First-principles data

Ta (Im-3m), randomly distributed Zr_Ta substitutional defects, 3.0 defects per 100 lattice sites, static lattice, directionally averaged by PBEsol + Kubo-Greenwood (remark: spin-orbit coupling, which is left out, would probably raise it) => residual resistivity ρ<sub>0</sub> 2.7 μΩ-cm, ρ<sub>res</sub>/c (c = defect concentration) 0.90 μΩ cm per % of sites
Ir (Fm-3m), randomly distributed Nb_Ir substitutional defects, 5.8 defects per 100 lattice sites, static lattice, directionally averaged by PBEsol + Kubo-Greenwood (remark: spin-orbit coupling, which is left out, would probably raise it) => residual resistivity ρ<sub>0</sub> 16.0 μΩ-cm, ρ<sub>res</sub>/c (c = defect concentration) 2.8 μΩ cm per % of sites
Al (Fm-3m), randomly distributed In_Al substitutional defects, 5.8 defects per 100 lattice sites, static lattice, directionally averaged by r²SCAN + Kubo-Greenwood on PBEsol geometries => residual resistivity ρ<sub>0</sub> 1.5 μΩ-cm, ρ<sub>res</sub>/c (c = defect concentration) 0.26 μΩ cm per % of sites
Ni3Al (Pm-3m), randomly placed Ni atoms on Al sites, 2.9 per 100 lattice sites, or 12% of the Al sites, begun with parallel moments, atoms at rest, averaged over directions, two spin channels in parallel by LDA + Kubo-Greenwood on PBEsol geometries (remark: the extrapolation to zero broadening is over 20% unsure; spin mixing could raise it; spin-orbit coupling, which is left out, would probably raise it; functionals differ widely on it; any ferromagnetism of this host is weak, and may not be real) => residual resistivity ρ<sub>0</sub> 40.8 μΩ-cm, ρ<sub>res</sub>/c (c = defect concentration) 14 μΩ cm per % of sites